First-principles data

At the B3LYP-D4/C-PCM level, the intermediate in the aqueous oxidation of the Si-Ge bond of SiH(GeH3)2-GeH3 (a cluster model of SiGe) by peracetic acid (3 further explicit waters, etchant at 1 mol/L, multistep oxidation; at this point: adduct) shows a r(Si–Ge_leaving) of 2.392 Å, a d(Si–O) of the new bond of 2.029 Å and a bond angle between the newly attached and departing groups of 92 °. At the B3LYP-D4/C-PCM level, the intermediate in the aqueous oxidation of the Si-Ge bond of Si(GeH3)2F-GeH3 (a cluster model of SiGe) by HO2⁻ (3 further explicit waters, etchant at 1 mol/L, multistep oxidation; at this point: adduct) shows a r(Si–Ge_leaving) of 2.403 Å, a d(Si–O) of the new bond of 1.872 Å and a bond angle between the newly attached and departing groups of 93 °. According to B3LYP-D4/C-PCM, the first transition state in the aqueous oxidation of the Si-Ge bond of SiH2(OH)-Ge(SiH3)3 (a cluster model of SiGe) by peracetic acid (3 further explicit waters, etchant at 1 mol/L, multistep oxidation; at this point: Si-O forms and H transfer) has a r(Si–Ge_leaving) of 2.423 Å, a magnitude of the imaginary frequency ν‡ of 131 cm^-1, a d(Si–O) of the forming bond of 2.089 Å and an angle θ between the incipient bond and the bond to the leaving group (LG) of 90 °. According to B3LYP-D4/C-PCM, the SiH₂(GeH₃)-GeH₃ cluster model of SiGe at the second transition state of H₃PO₄-mediated Si–Ge bond hydrolysis in water (3 further explicit waters, etchant at 1 mol/L, direct path with no adduct; at this point: 3 H transfers) has a r(Si–Ge_leaving) of 3.532 Å and a magnitude of the imaginary frequency ν‡ of 521 cm^-1. According to B3LYP-D4/C-PCM, the second intermediate in the aqueous cleavage of the Si-Ge bond of Si(OSiH3)2(GeH3)-GeH3 (a cluster model of SiGe under its native oxide) by F⁻ (3 further explicit waters, etchant at 1 mol/L, associative path; at this point: with the bond broken and a new group on the center) has a r(Si–Ge_leaving) of 4.076 Å, a d(Si–F) of the new bond of 1.627 Å and a bond angle between the newly attached and departing groups of 167 °. According to B3LYP-D4/C-PCM, the second intermediate in the aqueous oxidation of the Si-Ge bond of SiH2(OH)-Ge(SiH3)3 (a cluster model of SiGe) by H2O2 (3 further explicit waters, etchant at 1 mol/L, multistep oxidation; at this point: adduct) has a r(Si–Ge_leaving) of 2.397 Å. At the B3LYP-D4/C-PCM level, the first transition state in the aqueous cleavage of the Si-Ge bond of SiH(GeH3)2-GeH3 (a cluster model of SiGe) by HF2⁻ (3 further explicit waters, etchant at 1 mol/L, associative path; at this point: Si-F forms and 2 H transfers) shows a r(Si–Ge_leaving) of 2.388 Å, a magnitude of the imaginary frequency ν‡ of 164 cm^-1, a d(Si–F) of the forming bond of 2.151 Å and an angle θ between the incipient bond and the bond to the leaving group (LG) of 87 °. At the B3LYP-D4/C-PCM level, the second intermediate in the aqueous cleavage of the Si-Ge bond of Si(OSiH3)(GeH3)2-GeH3 (a cluster model of SiGe under its native oxide) by HF2⁻ (3 further explicit waters, etchant at 1 mol/L, associative path; at this point: with the bond broken and a new group on the center) shows a r(Si–Ge_leaving) of 3.962 Å, a d(Si–F) of the new bond of 1.648 Å and a bond angle between the newly attached and departing groups of 170 °. According to B3LYP-D4/C-PCM, the second intermediate in the aqueous cleavage of the Si-Ge bond of SiH2(GeH3)-GeH3 (a cluster model of SiGe) by water (helped by ethylenediamine) (3 further explicit waters, etchant at 1 mol/L, associative path; at this point: with the bond broken and a new group on the center) has a r(Si–Ge_leaving) of 6.349 Å, a d(Si–O) of the new bond of 1.650 Å and a bond angle between the newly attached and departing groups of 2 °. According to B3LYP-D4/C-PCM, the intermediate species in Si–Ge bond rupture via NH₃ attack on SiH₂(GeH₃)-GeH₃ (a molecular model of SiGe) in aqueous medium (3 further explicit waters, etchant at 1 mol/L, direct path with no adduct; at this point: with the bond broken and a new group on the center) has a r(Si–Ge_leaving) of 3.450 Å, a d(Si–N) of the new bond of 1.920 Å and a bond angle between the newly attached and departing groups of 163 °. At the B3LYP-D4/C-PCM level, the first intermediate in the aqueous cleavage of the Si-Ge bond of Si(GeH3)(OH)2-GeH3 (a cluster model of SiGe) by OH⁻ with N(CH3)4⁺ (3 further explicit waters, etchant at 1 mol/L, its parts already together, associative path; at this point: adduct) shows a r(Si–Ge_leaving) of 2.606 Å. According to B3LYP-D4/C-PCM, the first transition state in the aqueous oxidation of the Si-Ge bond of SiH2(GeH3)-GeH3 (a cluster model of SiGe) by ClO⁻ (3 further explicit waters, etchant at 1 mol/L, multistep oxidation; at this point: Si-O forms) has a r(Si–Ge_leaving) of 2.397 Å, a magnitude of the imaginary frequency ν‡ of 82 cm^-1, a d(Si–O) of the forming bond of 2.309 Å and an angle θ between the incipient bond and the bond to the leaving group (LG) of 80 °. At the B3LYP-D4/C-PCM level, the first intermediate species in the mechanism by which HF₂⁻ splits the Si–Ge linkage of SiH₂(OH)–Ge(GeH₃)₃ (a molecular cluster model of SiGe) in water (3 further explicit waters, etchant at 1 mol/L, associative path; at this point: adduct) shows a r(Si–Ge_leaving) of 2.417 Å, a d(Si–F) of the new bond of 1.829 Å and a bond angle between the newly attached and departing groups of 89 °. At the B3LYP-D4/C-PCM level, the first intermediate in the aqueous cleavage of the Si-Ge bond of SiH(OH)2-GeH3 (a cluster model of SiGe) by water (3 further explicit waters, in pure water, associative path; at this point: adduct) shows a r(Si–Ge_leaving) of 2.405 Å. According to B3LYP-D4/C-PCM, aqueous SiH2(GeH3)-GeH3 (before any attack on the bond shown by the dash) has a r(Si–Ge_leaving) of 2.390 Å. According to ωB97X-D3(BJ), gaseous Si(GeH3)F3⁻ (doublet, anion of: trifluoro(germyl)silane) has an internuclear separation R(Si–Ge) of 2.526 Å, a minimum Si–F distance between central atom and ligand of 1.640 Å, a largest Si–F separation between centre and ligand of 1.663 Å, a smallest F–Si–F bond angle of 97 °, a largest angle subtended at Si by two F atoms of 103 ° and a smallest ∠(F–Si–Ge) of 98 °. According to B3LYP-D4/C-PCM, the second transition state in the aqueous oxidation of the Si-Ge bond of Si(GeH3)F2-GeH3 (a cluster model of SiGe) by H2O2 (3 further explicit waters, etchant at 1 mol/L, multistep oxidation; at this point: Ge-O forms, Si-Ge breaks, O-O breaks and 2 H transfers) has a r(Si–Ge_leaving) of 2.535 Å and a magnitude of the imaginary frequency ν‡ of 415 cm^-1. According to B3LYP-D4/C-PCM, the third intermediate in the aqueous cleavage of the Si-Ge bond of Si(GeH3)(OH)2-GeH3 (a cluster model of SiGe) by H2F3⁻ (3 further explicit waters, etchant at 1 mol/L, associative path; at this point: with the bond broken and a new group on the center) has a r(Si–Ge_leaving) of 4.270 Å, a d(Si–F) of the new bond of 1.627 Å and a bond angle between the newly attached and departing groups of 145 °. At the B3LYP-D4/C-PCM level, the second intermediate in the cleavage of the Si–Ge bond of the SiGe cluster model Si(GeH₃)₂(OH)-GeH₃ by HF₂⁻ in aqueous solution (3 further explicit waters, etchant at 1 mol/L, associative path; at this point: with the bond broken and a new group on the center) (remark: a structure keeps a stray imaginary mode) shows a r(Si–Ge_leaving) of 4.295 Å, a d(Si–F) of the new bond of 1.649 Å and a bond angle between the newly attached and departing groups of 179 °. At the B3LYP-D4/C-PCM level, the second intermediate in the cleavage of the Si–Ge bond of the SiGe cluster model SiH₂(GeH₃)-GeH₃ by HF₂⁻ in aqueous solution (3 further explicit waters, etchant at 1 mol/L, associative path; at this point: with the bond broken and a new group on the center) shows a r(Si–Ge_leaving) of 3.700 Å, a d(Si–F) of the new bond of 1.660 Å and a bond angle between the newly attached and departing groups of 164 °. At the B3LYP-D4/C-PCM level, the second saddle point on the path by which F⁻ cleaves the Si–Ge bond of the SiGe model compound SiH₂(OH)-Ge(SiH₃)₃ in water (3 further explicit waters, etchant at 1 mol/L, associative path; at this point: Si-Ge breaks) shows a r(Si–Ge_leaving) of 2.585 Å and a magnitude of the imaginary frequency ν‡ of 106 cm^-1. According to B3LYP-D4/C-PCM, the first transition state in the aqueous cleavage of the Si-Ge bond of SiH2(GeH3)-GeH3 (a cluster model of SiGe) by water (3 further explicit waters, in pure water, associative path; at this point: Si-O forms and 2 H transfers) has a r(Si–Ge_leaving) of 2.394 Å, a magnitude of the imaginary frequency ν‡ of 399 cm^-1, a d(Si–O) of the forming bond of 1.860 Å and an angle θ between the incipient bond and the bond to the leaving group (LG) of 92 °. At the B3LYP-D4/C-PCM level, TS1 for Si–Ge cleavage by HF in the SiGe cluster model SiH₃-GeH₃ in aqueous solution (3 further explicit waters, etchant at 1 mol/L, associative path; at this point: Si-F forms and 2 H transfers) shows a r(Si–Ge_leaving) of 2.518 Å, a magnitude of the imaginary frequency ν‡ of 32 cm^-1, a d(Si–F) of the forming bond of 1.861 Å and an angle θ between the incipient bond and the bond to the leaving group (LG) of 179 °. According to B3LYP-D4/C-PCM, the first transition state in the aqueous oxidation of the Si-Ge bond of SiH2(GeH3)-GeH3 (a cluster model of SiGe) by H2O2 with F⁻ (3 further explicit waters, etchant at 1 mol/L, its parts already together, multistep oxidation; at this point: Si-O forms and H transfer) has a r(Si–Ge_leaving) of 2.473 Å, a magnitude of the imaginary frequency ν‡ of 135 cm^-1, a d(Si–O) of the forming bond of 2.135 Å and an angle θ between the incipient bond and the bond to the leaving group (LG) of 172 °.